| compound | space group | case | functional | result |
|---|---|---|---|---|
| Fe4SnP12 | Im-3 | - | DFT-r2SCAN | main component V_zz of the EFG tensor at Fe 6.39 ×10²¹ V/m²; quadrupole asymmetry parameter for iron 0.00; main component V_zz of the EFG tensor at Sn 0.00 ×10²¹ V/m²; main component V_zz of the EFG tensor at P -5.59 ×10²¹ V/m²; quadrupole asymmetry parameter for phosphorus 0.72 |
| ScNiRhCu | Pmmm | - | DFT-r2SCAN | per-atom electron population of the occupied Cu(3d) states 9.7; centroid of the occupied Cu 3d PDOS (E_F = 0) -2.84 eV |
| Ba3SrMg8 | P3m1 | - | DFT-r2SCAN | unscreened free-carrier plasma energy ħω_p 2.78 eV; minimum unscreened plasma energy over polarizations 1.79 eV; lowest plasmon frequency 8.87 eV; −ε′/ε″ (633 nm) 1.2; α_s (opaque sample) 31 %; T_vis of a 10 nm film 40 % |
| Ti5TaSn2 | P-4m2 | - | DFT-r2SCAN | per-atom electron population of the occupied Sn(5p) states 3.3; centroid of the occupied Sn 5p PDOS (E_F = 0) -3.12 eV |
| Pt5Cu6Au | Cmmm | - | DFT-r2SCAN | density of states at the Fermi energy including spin-orbit interaction 0.54 per eV per atom |
| HfCoPt2 | I4/mmm | - | DFT-r2SCAN | per-atom electron population of the occupied Hf(5d) states 3.1; centroid of the occupied Hf 5d PDOS (E_F = 0) -3.37 eV; per-atom electron population of the occupied Co(3d) states 7.7; centroid of the occupied Co 3d PDOS (E_F = 0) -2.50 eV; per-atom electron population of the occupied Pt(5d) states 8.9; centroid of the occupied Pt 5d PDOS (E_F = 0) -3.97 eV |
| SrCuAuSi2 | I-4m2 | - | DFT-r2SCAN | per-atom electron population of the occupied Cu(3d) states 9.7; centroid of the occupied Cu 3d PDOS (E_F = 0) -3.19 eV; per-atom electron population of the occupied Au(5d) states 9.6; centroid of the occupied Au 5d PDOS (E_F = 0) -5.53 eV; per-atom electron population of the occupied Si(3p) states 3.4; centroid of the occupied Si 3p PDOS (E_F = 0) -3.20 eV |
| Li3HoBi2S6 | C2/m | - | DFT-r2SCAN | m_e* at 2° from a 0.34 mₑ; electron effective mass along [010] 0.37 mₑ; electron effective mass along a direction 2° from the reciprocal axis c* 4.5 mₑ |
| Fe4Ni2GeSi | P-4m2 | - | DFT-r2SCAN | wavelength of the dip in reflectivity 720 nm; reflectivity at the dip wavelength 50 % |
| Rb2LiNiCl6 | P-3m1 | - | r²SCAN+U+rVV10 | partial DOS of Ni 3d states at E_F per eV and Ni atom 0.37; partial DOS of Cl 3p states at E_F per eV and Cl atom 0.33 |
| Pd8In2Sn | C2/m | Mössbauer hyperfine parameters of 119Sn | DFT-r2SCAN | Sn isomer shift δ (vs. CaSnO3 or SnO2) 1.52 mm/s; tin quadrupole splitting Δ 0.62 mm/s; main component V_zz of the EFG tensor at Sn -7.36 ×10²¹ V/m²; quadrupole asymmetry parameter for tin 0.35 |
| YMg2As2 | P-3m1 | - | DFT-r2SCAN | CIE 1976 lightness 56; CIELAB a* 0.00; b* (CIELAB color) -16; C* 16 |